DFT results

We ran DFT-PBE on O6 Sr2 Ti1 Zr1 (I4/m, #87) (remark: doubtful: it includes the strain energy of another functional's geometry) and found that its formation enthalpy is -3.19 eV atom⁻¹. When the ordered Cd0.5Hg0.5S (11-20) surface (R3m, #160) (thickness t = 8.4 Å) is calculated with PET-OMat-S (machine-learned potential), the surface energy σ is 0.25 J/m^2. We ran DFT-HSE06 on the ordered Sc0.5Al0.5N (11-20) surface (R3m, #160) (thickness t = 8.2 Å) and found that its EA is 1.96 eV. We ran DFT (LDA) on the Al1 Ga4 In1 N6 (0 1 0) surface (Cm, #8) (thickness t = 14.7 Å) and found that its EA is 4.43 eV. When the Al2 Co1 Cu1 (1 1 0) surface (P4/mmm, #123) (thickness t = 10.1 Å) is calculated with DFT-PBEsol, the electronic DOS in a window of about ±0.2 eV centered on the Fermi energy is 0.487 states/eV per atom and the maximum spin magnetic moment on a single atom is 0.486 μB. When a neutral Ti-site vacancy (V(Ti)) (site 1 of 2) in Hf1 N4 Ti2 Zr1 (I-4m2, #119) (32-site supercell, all Δμ = 0 relative to the elemental phases) is calculated with DFT-r2SCAN (remark: doubtful: it includes the strain energy of another functional's geometry), the ΔEf is 2.30 eV. We ran TPSS on the (010) surface of InGa2Al2As5 (Imm2) (4.0 Å film) and found that its EA is 3.70 eV. We ran PET-OMAD-S (machine-learned potential) on Cl2 I1 Li3 (I4/mmm, #139) and found that its lowest zone-centre optic mode frequency (negative when imaginary) is -103.5 cm^-1. When a 2D sheet of ordered InSe0.5S0.5 (R3m, #160) (2L) is calculated with PBE0@PBE (remark: doubtful), the ionization energy is 6.79 eV. We ran DFT-PBE on a neutral S vacancy (next to 1 Hf and 2 Zr) in a sheet of Hf2ZrS3Se3 (27-atom cell) and found that its geometric thickness (center to center of the outermost atoms) is 3.367 Å, its mean outward displacement of first-shell atoms from the defect site is 0.340 Å and its maximum atomic displacement in the host lattice is 0.345 Å. When the As2 Co1 Li2 Mn1 (0 0 1) surface (P-4m2, #115) (thickness t = 6.2 Å) is calculated with DFT (LDA) (remark: doubtful), the electronic DOS in a window of about ±0.2 eV centered on the Fermi energy is 0.695 states/eV per atom, the spin polarization near the Fermi level is -46.08 % and the maximum spin magnetic moment on a single atom is 1.793 μB. We ran DFT-PBE on the Cd1 Sb1 (0 0 1) surface (Pbca, #61) (thickness t = 13.1 Å) and found that its computed minimum direct band gap is 0.492 eV.